Relaxed structures from a DFT study of C on O's site next to Sr on Zr's site in ZrO2 (P21/c); on the O site with 3 Zr at a mean 2.09 Å

They can include metastable forms, forms that only their symmetry keeps from distorting, and reference structures, such as a clean host or a free molecule. Many lattices were held, and may come from another functional. Learned potentials proposed many of the starting structures, and made any amorphous part.

A supercell with the defect (1 C, 95 O, 1 Sr and 47 Zr atoms, charge +1, net moment 1 μB), relaxed in HSE06:
144
Lattice="-4.2917 -10.4497 -5.2508 4.2917 -10.4497 5.2508 -11.1685 5.2249 5.2802" pbc="T T T"
Zr -3.404 -10.222 -3.725
O -4.959 -9.099 -2.743
O -4.507 -11.781 -2.462
O -4.447 -6.551 -2.493
O -2.58 -14.796 -1.787
O -7.788 -9.566 -1.8
O -2.614 -9.542 -1.847
O -2.092 -3.969 -1.763
Zr -6.075 -10.646 -1.51
Zr -6.035 -5.42 -1.492
Zr -3.809 -13.277 -1.056
Zr -8.969 -8.05 -1.077
Zr -3.816 -8.053 -1.093
C -1.371 -3.056 -1.076
O -2.064 -17.444 -0.817
O -7.23 -12.194 -0.834
O -2.108 -12.154 -0.774
O -12.422 -6.939 -0.78
O -7.254 -6.932 -0.783
O -2.096 -6.905 -0.784
O -0.417 -3.808 -0.308
O -0.211 -14.404 -0.158
O -0.21 -19.604 -0.121
O -5.38 -14.401 -0.105
O -10.551 -9.179 -0.099
O -5.384 -9.182 -0.131
O -0.216 -9.176 -0.118
O -10.559 -3.957 -0.113
O -5.514 -4.043 0.019
O -4.941 -11.715 0.128
O -10.109 -6.5 0.14
O -4.895 -6.525 0.132
O -3.05 -13.958 0.806
O -8.213 -8.722 0.804
O -3.029 -8.737 0.785
O -13.343 -3.527 0.814
O -8.262 -3.494 0.834
O -3.018 -3.515 1.048
Zr -1.361 -18.068 1.116
Zr -6.488 -12.842 1.113
Zr -1.351 -12.821 1.107
Zr -11.679 -7.633 1.118
Zr -6.495 -7.604 1.105
Zr -1.342 -7.599 1.122
Zr -11.626 -2.429 1.096
Zr -6.512 -2.417 1.138
Zr -1.361 -2.423 1.274
Zr 0.863 -15.474 1.44
Zr -4.231 -15.457 1.545
Zr 0.875 -10.274 1.549
Zr -9.395 -10.224 1.532
Zr -4.267 -10.224 1.518
Zr -9.405 -5.023 1.539
Zr -4.293 0.256 1.544
Zr 0.989 -5.069 1.639
Zr -4.269 -4.998 1.57
O -2.527 -0.843 1.724
O -2.516 -16.563 1.835
O -2.652 -11.387 1.848
O -7.685 -11.332 1.827
O -12.885 -6.155 1.857
O -7.702 -6.133 1.87
O -2.531 -6.141 1.873
O -7.695 -0.926 1.897
O -0.611 -14.412 2.428
O -5.812 -14.335 2.518
O -10.991 -9.13 2.505
O -5.832 -9.098 2.499
O -0.622 -9.047 2.516
O -10.971 -3.926 2.523
O -0.601 -3.894 2.53
O -5.829 1.353 2.532
O -0.363 -11.633 2.603
O -5.833 -3.876 2.591
O -10.538 -6.596 2.748
O -10.456 -1.44 2.746
O -5.348 -17.014 2.763
O -10.494 -11.838 2.77
O -5.381 -11.792 2.759
O -5.37 -6.568 2.761
O -0.175 -6.556 2.768
O -5.348 -1.343 2.795
O -8.635 -14.787 3.433
O -3.475 -14.778 3.433
O -8.651 -9.556 3.423
O -3.505 -9.522 3.406
O -8.615 0.888 3.445
O -8.642 -4.366 3.466
O -3.527 -4.401 3.528
O 1.629 -9.766 3.572
Zr -6.906 -15.887 3.733
Zr -6.925 -10.661 3.727
Zr -1.839 -10.635 3.731
Zr -12.078 -5.442 3.74
Zr -11.947 -0.4 3.686
Zr -12.034 -10.688 3.765
Zr -6.911 -5.457 3.76
Zr -1.785 -5.459 3.76
Zr -6.914 -0.24 3.76
Zr -9.782 2.407 4.097
Zr -9.801 -13.297 4.181
Zr -4.675 -13.28 4.157
Sr 0.41 -13.097 4.211
Zr -9.829 -8.053 4.159
Zr 0.485 -8.072 4.168
Zr -4.69 -8.042 4.154
Zr -9.783 -2.9 4.206
Zr -4.674 -2.836 4.175
O -8.13 -12.151 4.498
O -2.997 -12.171 4.472
O -8.126 -6.943 4.516
O -2.965 -6.948 4.484
O -8.114 -1.74 4.521
O -6.234 -9.175 5.11
O -1.104 -9.108 5.125
O -6.253 -3.966 5.191
O -10.934 -11.7 5.398
O -5.799 -11.718 5.378
O -10.923 -6.5 5.372
O -5.789 -6.505 5.385
O -0.618 -6.484 5.378
O -5.785 -1.274 5.402
O -10.914 -1.198 5.405
O -11.074 3.993 5.39
O -0.824 -11.555 5.469
O -3.89 -8.744 6.042
O -9.193 1.714 6.032
O -9.052 -8.786 6.053
O 1.208 -8.682 6.089
O -9.057 -3.522 6.141
O -3.924 -3.472 6.089
Zr -7.353 -7.658 6.375
Zr -2.18 -7.615 6.354
Zr -7.323 -2.424 6.379
Zr -5.047 -10.241 6.747
Zr -5.073 -5.02 6.774
O -3.377 -6.112 7.088
O -8.514 -0.908 7.135
O -8.571 -11.37 7.165
O -8.587 -6.211 7.204
O -6.565 -9.168 7.708
O -6.699 -3.945 7.812
O -6.152 -6.558 7.976
Zr -7.686 -5.418 8.962
